In-As bond oxidation in an aqueous medium with Cl₂ as the oxidizing agent (InAs represented by an In(OH)₂(H₂O)-AsH₂ cluster), 3 additional explicit water molecules, 1 M etchant, stepwise oxidation by PBE0-D3(BJ)/SMD//B3LYP-D4 (remark: this method missed its lab check; includes the metal's uptake of water; the metal may hold too few waters) -> Gibbs energy of the reactant complex relative to the separated reactants (25 °C) -3.2 kJ/mol, Gibbs energy of the first transition state relative to the separated reactants (In-Cl forms, As-Cl forms and Cl-Cl breaks, 25 °C) 10.4 kJ/mol, Gibbs energy of the intermediate relative to the separated reactants (with the bond whole and a new group other than water on the metal after the oxidant has split, 25 °C) -250.2 kJ/mol, Gibbs energy of the second transition state relative to the separated reactants (In-As breaks and 3 H transfers, 25 °C) -239.8 kJ/mol, Gibbs energy of the product complex relative to the separated reactants (25 °C) -304.7 kJ/mol
aqueous-phase Ge–H bond breaking by F⁻ attack on a GeH(GeH₃)₂–H cluster representing germanium, microsolvated by 2 additional H2O, c(etchant) = 1 mol/L, direct path without an adduct by ωB97M-V/C-PCM//B3LYP-D4 (remark: this method missed its lab check) -> Gibbs energy of the reactant complex relative to the separated reactants (25 °C) 40.1 kJ/mol, Gibbs energy of the transition state relative to the separated reactants (Ge-F forms, Ge-H breaks and H transfer, 25 °C) 169.6 kJ/mol, Gibbs energy of the product complex relative to the separated reactants (25 °C) 39.8 kJ/mol
aqueous cleavage of the Si-N bond of Si(OH)3-NHSiH3 (a cluster model of silicon nitride) by NH2OH (by its O), extra explicit waters: 3, etchant: 1 M, mechanism: associative by r2SCAN-D4/SMD//B3LYP-D4 (remark: this method missed its lab check) -> Gibbs energy of the reactant complex relative to the separated reactants (25 °C) 6.2 kJ/mol, Gibbs energy of the first transition state relative to the separated reactants (Si-O forms, 25 °C) 68.7 kJ/mol, Gibbs energy of the first intermediate relative to the separated reactants (adduct, 25 °C) 46.6 kJ/mol, Gibbs energy of the second transition state relative to the separated reactants (H transfer, 25 °C) 41.7 kJ/mol, Gibbs energy of the second intermediate relative to the separated reactants (adduct, 25 °C) 29.7 kJ/mol, Gibbs energy of the third transition state relative to the separated reactants (Si-N breaks, 25 °C) 32.9 kJ/mol
aqueous cleavage of the Si-N bond of Si(NH2)3-N(SiH3)2 (a cluster model of silicon nitride) by acetic acid, extra explicit waters: 3, etchant: 1 M, mechanism: associative by r2SCAN-D4/SMD//B3LYP-D4 (remark: this method missed its lab check) -> Gibbs energy of the reactant complex relative to the separated reactants (25 °C) -2.3 kJ/mol, Gibbs energy of the first transition state relative to the separated reactants (Si-O forms, 25 °C) 42.2 kJ/mol, Gibbs energy of the first intermediate relative to the separated reactants (adduct, 25 °C) 0.6 kJ/mol, Gibbs energy of the second transition state relative to the separated reactants (3 H transfers, 25 °C) 31.1 kJ/mol, Gibbs energy of the second intermediate relative to the separated reactants (adduct, 25 °C) -53.7 kJ/mol, Gibbs energy of the third transition state relative to the separated reactants (Si-O forms, 25 °C) -2.4 kJ/mol
In–As bond cleavage in In(OH)₂(H₂O)-AsH₂ (a cluster model of InAs) by HF in aqueous solution, 3 additional explicit H₂O, etchant at 1 mol L⁻¹, path starting with binding of the new group at the metal center by ωB97M-V/C-PCM//B3LYP-D4 (remark: this method missed its lab check; includes the metal's uptake of water; the metal may hold too few waters) -> Gibbs energy of the reactant complex relative to the separated reactants (25 °C) -28.1 kJ/mol, Gibbs energy of the first intermediate relative to the separated reactants (with the bond whole and a new group other than water on the metal, 25 °C) -10.7 kJ/mol, Gibbs energy of the second transition state relative to the separated reactants (3 H transfers, 25 °C) 64.3 kJ/mol, Gibbs energy of the second intermediate relative to the separated reactants (with the bond whole and a new group other than water on the metal, 25 °C) 16.7 kJ/mol, Gibbs energy of the third transition state relative to the separated reactants (In-As breaks, 25 °C) 37.7 kJ/mol, Gibbs energy of the product complex relative to the separated reactants (25 °C) 5.0 kJ/mol
aqueous oxidation of the Si-Ge bond of SiH-Ge at a corner of a ten-atom cage cut from silicon and capped with H, as on a (111) face, with Si elsewhere (a cluster model of SiGe) by HO2⁻, 3 additional explicit water molecules, 1 M etchant, stepwise oxidation by PBE0-D3(BJ)/SMD//B3LYP-D4 (remark: this method missed its lab check) -> Gibbs energy of the reactant complex relative to the separated reactants (25 °C) 19.9 kJ/mol, Gibbs energy of the first transition state relative to the separated reactants (Si-O forms, 25 °C) 38.8 kJ/mol, Gibbs energy of the intermediate relative to the separated reactants (adduct, 25 °C) 15.7 kJ/mol, Gibbs energy of the second transition state relative to the separated reactants (Ge-O forms, Si-Ge breaks and O-O breaks, 25 °C) 54.5 kJ/mol, Gibbs energy of the product complex relative to the separated reactants (25 °C) -368.4 kJ/mol
Si–O bond cleavage in Si(OSiH₃)(OH)₂-OSiH₃ (a cluster model of SiO₂) by HF in aqueous solution, extra explicit waters: 6, etchant: 1 M, mechanism: associative by LC-ωPBE-D3(BJ)/SMD//B3LYP-D4 (remark: this method missed its lab check) -> Gibbs energy of the reactant complex relative to the separated reactants (25 °C) 24.7 kJ/mol, Gibbs energy of the first transition state relative to the separated reactants (Si-F forms, 25 °C) 65.1 kJ/mol, Gibbs energy of the first intermediate relative to the separated reactants (adduct, 25 °C) 48.3 kJ/mol, Gibbs energy of the second transition state relative to the separated reactants (2 H transfers, 25 °C) 47.7 kJ/mol, Gibbs energy of the second intermediate relative to the separated reactants (adduct, 25 °C) 46.1 kJ/mol, Gibbs energy of the product complex relative to the separated reactants (25 °C) 23.1 kJ/mol
breaking of the silicon–silicon bond in SiH₃-SiH₃ (a molecular model of silicon) by the HF₂⁻ ion in water, extra explicit waters: 3, etchant: 1 M, mechanism: associative by DLPNO-CCSD(T)/CBS//B3LYP-D4 plus ωB97M-V/SMD solvation (remark: this method missed its lab check) -> Gibbs energy of the reactant complex relative to the separated reactants (25 °C) 29.5 kJ/mol, Gibbs energy of the first transition state relative to the separated reactants (Si-F forms and 2 H transfers, 25 °C) 79.3 kJ/mol, Gibbs energy of the first intermediate relative to the separated reactants (adduct, 25 °C) 69.3 kJ/mol, Gibbs energy of the second intermediate relative to the separated reactants (with the bond broken and a new group on the center, 25 °C) 99.9 kJ/mol, Gibbs energy of the third intermediate relative to the separated reactants (with the bond broken and a new group on the center, 25 °C) 102.7 kJ/mol, Gibbs energy of the product complex relative to the separated reactants (25 °C) -74.8 kJ/mol
reaction of H₂O₂ with GeCl₂(OH)–OGeH₃ (model compound for GeO₂) in water that cleaves the Ge–O linkage but not the reagent's O–O bond, extra explicit waters: 3, etchant: 1 M, mechanism: associative by PBE0-D3(BJ)/SMD//B3LYP-D4 (remark: this method missed its lab check) -> Gibbs energy of the reactant complex relative to the separated reactants (25 °C) 16.8 kJ/mol, Gibbs energy of the first intermediate relative to the separated reactants (adduct, 25 °C) 38.1 kJ/mol, Gibbs energy of the second intermediate relative to the separated reactants (adduct, 25 °C) 40.3 kJ/mol, Gibbs energy of the third transition state relative to the separated reactants (Ge-O breaks, 25 °C) 56.5 kJ/mol, Gibbs energy of the product complex relative to the separated reactants (25 °C) 30.6 kJ/mol
attack of two HF molecules in water that cleaves the Si–Ge bond of Si(GeH₃)(OH)₂-GeH₃ (a molecular model of SiGe), 3 extra explicit H2O, [preassociated etchant] = 1 M, associative mechanism by ωB97M-V/SMD//B3LYP-D4 (remark: this method missed its lab check) -> Gibbs energy of the reactant complex relative to the separated reactants (25 °C) 27.7 kJ/mol, Gibbs energy of the first transition state relative to the separated reactants (Si-F forms, 25 °C) 57.8 kJ/mol, Gibbs energy of the first intermediate relative to the separated reactants (adduct, 25 °C) 47.8 kJ/mol, Gibbs energy of the second transition state relative to the separated reactants (Si-Ge breaks, 25 °C) 63.1 kJ/mol, Gibbs energy of the second intermediate relative to the separated reactants (with the bond broken and a new group on the center, 25 °C) 44.8 kJ/mol, Gibbs energy of the third transition state relative to the separated reactants (2 H transfers, 25 °C) 51.3 kJ/mol
splitting of the Ge-Ge bond by HF under aqueous conditions in the GeH(GeH₃)₂-GeH₃ cluster representing germanium, microsolvated by 3 additional H2O, c(etchant) = 1 mol/L, direct path without an adduct by PBE0-D3(BJ)/SMD//B3LYP-D4 (remark: this method missed its lab check) -> Gibbs energy of the reactant complex relative to the separated reactants (25 °C) 25.7 kJ/mol, Gibbs energy of the transition state relative to the separated reactants (Ge-F forms, Ge-Ge breaks and 4 H transfers, 25 °C) 169.9 kJ/mol, Gibbs energy of the product complex relative to the separated reactants (25 °C) 57.4 kJ/mol
HF₂⁻-mediated Ti–O bond breaking with NH₄⁺ participation in the TiO₂ model compound Ti(OH)₃-OTi(OH)₃ in water, 3 additional explicit water molecules, 1 M preassociated etchant, incoming ligand binds to the metal first by PBE0-D3(BJ)/SMD//B3LYP-D4 (remark: this method missed its lab check; includes the metal's uptake of water; the metal may hold too few waters; forms with a further bridge, which can be much lower, were left out) -> Gibbs energy of the reactant complex relative to the separated reactants (25 °C) 3.0 kJ/mol, Gibbs energy of the first transition state relative to the separated reactants (Ti-F forms, 25 °C) 19.2 kJ/mol, Gibbs energy of the first intermediate relative to the separated reactants (with the bond whole and a new group other than water on the metal, 25 °C) -20.8 kJ/mol, Gibbs energy of the second transition state relative to the separated reactants (Ti-F forms, 25 °C) -3.6 kJ/mol, Gibbs energy of the second intermediate relative to the separated reactants (with the bond whole and a new group other than water on the metal, 25 °C) -52.7 kJ/mol, Gibbs energy of the third transition state relative to the separated reactants (Ti-O breaks, 25 °C) 2.1 kJ/mol
the aqueous cleavage of the Si-N bond of SiH3-NHSiH3 (a cluster model of hydrogen-rich nitride or polysilazane) by H3PO4, 3 further explicit waters, etchant at 1 mol/L, direct path with no adduct by PBE0-D3(BJ)/SMD//B3LYP-D4 (remark: this method missed its lab check) -> Gibbs energy of the reactant complex relative to the separated reactants (25 °C) 25.0 kJ/mol, Gibbs energy of the transition state relative to the separated reactants (Si-O forms and Si-N breaks, 25 °C) 51.8 kJ/mol, Gibbs energy of the product complex relative to the separated reactants (25 °C) -30.9 kJ/mol
aqueous-phase scission of the Si-C linkage by OH⁻ in the SiF₃-CH₃ cluster representing an organosilicate low-κ dielectric, extra explicit waters: 4, etchant: 1 M, mechanism: associative by LC-ωPBE-D3(BJ)/SMD//B3LYP-D4 (remark: this method missed its lab check) -> Gibbs energy of the reactant complex relative to the separated reactants (25 °C) 37.6 kJ/mol, Gibbs energy of the first intermediate relative to the separated reactants (adduct, 25 °C) -39.0 kJ/mol, Gibbs energy of the second transition state relative to the separated reactants (Si-O forms, 25 °C) 5.1 kJ/mol, Gibbs energy of the second intermediate relative to the separated reactants (adduct, 25 °C) -1.4 kJ/mol, Gibbs energy of the third transition state relative to the separated reactants (Si-C breaks and H transfer, 25 °C) 94.2 kJ/mol, Gibbs energy of the product complex relative to the separated reactants (25 °C) -145.9 kJ/mol
the aqueous cleavage of the Si-O bond of Si(CH3)(OH)2-OSiH3 (a cluster model of a low-k organosilicate) by water, 3 further explicit waters, in pure water, associative path by r2SCAN-D4/SMD//B3LYP-D4 (remark: this method missed its lab check) -> Gibbs energy of the reactant complex relative to the separated reactants (25 °C) 5.3 kJ/mol, Gibbs energy of the intermediate relative to the separated reactants (adduct, 25 °C) 94.2 kJ/mol, Gibbs energy of the product complex relative to the separated reactants (25 °C) 19.1 kJ/mol
hydrolytic Si–N scission by the acid H₃O⁺(aq) in a SiH(OH)₂-NHSiH₃ cluster representing silicon nitride, extra explicit waters: 3, etchant: 1 M, mechanism: associative by PBE0-D3(BJ)/SMD//B3LYP-D4 (remark: this method missed its lab check) -> Gibbs energy of the reactant complex relative to the separated reactants (25 °C) 22.9 kJ/mol, Gibbs energy of the intermediate relative to the separated reactants (adduct, 25 °C) 22.1 kJ/mol, Gibbs energy of the second transition state relative to the separated reactants (Si-N breaks and H transfer, 25 °C) 25.5 kJ/mol, Gibbs energy of the product complex relative to the separated reactants (25 °C) -35.4 kJ/mol